Calculated properties

Si5O4N4 (space group No. 26), (010) surface by r²SCAN => ionisation energy 6.88 eV